Calculated properties

[PBEsol] MnPb4 (space group Fmmm), +2% biaxial strain in the (001) plane (remark: not the ground state): maximum site-projected spin moment = 3.476 μ_B, E(ε) − E(0) = 7.300 meV/atom, average in-plane stress (σxx + σyy)/2 (tensile > 0) = 2.056 GPa
[TASK] A-type Gd2O3: maximum site-projected spin moment = 6.746 μ_B
[r²SCAN] Ag2Mo (space group Immm) (remark: doubtful): maximum site-projected spin moment = 1.020 μ_B
[N12] δ-UGd6O12: maximum site-projected spin moment = 6.735 μ_B
[HSE06] CrScO4 (space group I41/amd), started as I41/amd: maximum site-projected spin moment = 1.001 μ_B
[MS-PBEl] Ir5Cr (space group Cmmm), spins parallel: maximum site-projected spin moment = 1.740 μ_B
[PBEsol] Mo2VSe2Te4 (space group P3m1): maximum site-projected spin moment = 1.377 μ_B
[r²SCAN] PuF3 (space group P63/mmc), +2.4% uniaxial strain along [11-20]: maximum site-projected spin moment = 4.992 μ_B